Simulation summary

Crystal; System; Functional; Remark; Total formation energy of the relaxed residual defects [eV]
Si3N4; recoiling N atom, β-Si3N4 structure, on a threefold axis, bonded to 3 Si, 182-atom cell at 0 K, kicked about 3° off the line of one of its bonds, away from that neighbour, 58° from pointing at a bonded neighbour, 92° from the c axis, on a line that passes 1.2 Å from the N atom 2.5 Å ahead, one trajectory after a recoil of 17.2 eV; HSE06 on r2SCAN geometries; not checked against measurements; 8.44